DFT results

Within DFT-PBEsol, the (100) surface of LaSc2Al2 (space group P4/mbm) (8.5 Å film) is found to have an electronic density of states near the Fermi level (within about 0.2 eV) of 1.366 states/eV per atom.

Within rev-vdW-DF2, Zr₂HfSe₃TeS₂ (space group #8) is found to have a cell volume per atom of 25.1 A^3/atom.

A substitutional Zr impurity at the Hf site (ZrHf) in Co₆Hf₂B (space group #123) (substituted fraction x = 1/8) was studied in DFT-r2SCAN, where its a equals 3.815 Å, its c-axis length equals 7.304 Å, its average bond length at the dopant site (12 nearest neighbors) equals 2.668 Å and its volumetric strain based on volume per atom equals 0.198 %.

The (100) surface of Ti₄CO₅ (space group #12) (slab thickness = 6.1 Å) was studied in DFT (LDA) (remark: doubtful), where its electronic density of states near the Fermi level (within about 0.2 eV) equals 0.440 states/eV per atom.

Within DFT-r2SCAN, a substitutional S impurity at the Se site (SSe) (next to 4 Ca and 2 Y) in YCaSe₂ (space group #123) (doped with 5% sulfur) is found to have an a of 4.107 Å, a c-axis length of 5.814 Å, an average bond length at the dopant site (6 nearest neighbors) of 2.841 Å and a volumetric strain based on volume per atom of -0.594 %.

The (010) surface of VIn₂O₅ (space group #63) (slab thickness = 10.7 Å) was studied in HISS (remark: doubtful), where its computed electronic band gap equals 0.39 eV.

Within AM05, a neutral F interstitial in CaBi2RuO6 (space group R3) (30-atom cell) (remark: doubtful: the smearing may have much effect on the result) is found to have an electronic density of states near the Fermi level (within about 0.4 eV) of 0.354 states/eV per atom, a spin polarization near EF of -31.81 %, a total magnetic moment per cell of 6.329 μ_B and a largest single-site spin moment (m_max) of 1.423 μ_B.

Within AM05, a substitutional In impurity at the Ag site (InAg) (4-fold site) in Al₄ZnAg₃Sr₂ (space group #21) (substituted fraction x = 1/9) is found to have an electronic density of states near the Fermi level (within about 0.4 eV) of 0.452 states/eV per atom.

Within DFT-r2SCAN, Er substituting for Pb in galena (PbS) (space group Fm-3m) (1 in 16) (remark: doubtful) is found to have a total magnetic moment per cell of 2.205 μ_B and a largest single-site spin moment (m_max) of 2.545 μ_B.

Sc2Rh4ZnAgB (space group I4mm) was studied in BEEF-vdW, where its electronic density of states near the Fermi level (within about 0.4 eV) equals 0.263 states/eV per atom and its Sc₂Rh₄Zn₂B–Sc₂Rh₄Ag₂B mixing energy (I4/mmm endmembers as reference) equals -7.632 meV per atom.

A thin film exposing the (001) face of SnCaBa (~10 Å thick) was studied in DFT-HSE06, where its computed minimum vertical band gap equals 0.626 eV.

TiHf₃C₄ (space group #64) was studied in DFT-r2SCAN, where its electronic density of states near the Fermi level (within about 0.4 eV) equals 0.208 states/eV per atom and its TiC–HfC mixing energy (P63/mmc endmembers as reference) equals 28.76 meV per atom.

Within DFT-HSE06, the (10-11) surface of RuIr4 (space group R-3m) (4.7 Å film) is found to have an E_vac − EF of 5.42 eV.

Within DFT-r2SCAN, a neutral Al vacancy (VAl) (next to 9 Al and 5 Co) in Al₃Co₂ (space group #139) (supercell size: 25 atoms, chemical potential limit: Al-rich) is found to have an E_f of 2.24 eV.

TiW2CrN2 (space group P4mm) was studied in MACE-MPA-0 (machine-learned potential), where its cell volume per atom equals 11.2 A^3/atom.

Within DFT-HSE06, In₂Ge₂O₇ (space group #227) is found to have a computed largest energy gap near the Fermi level of 3.128 eV and a computed E_gap (HOMO-LUMO) of 3.128 eV. In experiments on In2Ge2O7 (C2/m), the band gap is 4.43 eV.